{"compound": "C9H8ClN9O6", "space_group": "P-1", "method": "r²SCAN+rVV10", "conduction-band density-of-states effective mass [m_e]": 7.1, "N_C (300 K) [per cm³]": 4.8e+20, "CB1–CB2 separation [eV]": 0.00, "hole mass [m_e]": 12, "density-of-states mass m_d* for holes [m_e]": 10, "N_v at 300 K [per cm³]": 8.4e+20}